Computed values

Th₃CeO₈ (space group R-3m)
functional: r2SCAN+rVV10
K0: 201 GPa

La3Au3Sb4 (space group I-43d)
functional: r²SCAN
K0: 78 GPa

ScHf3O (space group Pm-3m)
functional: r²SCAN
K0: 126 GPa

Al₃AgAs₂Te₂ (space group P-4m2)
functional: r2SCAN+rVV10
K0: 62 GPa